Formula, Space group, Case, Functional, Result
Ba3TeSe2, P-3m1, -, r²SCAN+rVV10, CBM effective mass 0.41 m0
Mo2Co3Ir3, #6, -, r²SCAN, elastic constant C46 -3.4 GPa
C6H6N2O3, #2, -, HSE06, calculated band gap Eg 4.40 eV
Rb3EuSi2O7, P63/mmc, 151Eu Mössbauer spectrum, r²SCAN, chemical isomer shift of europium with respect to EuF3 1.7 mm/s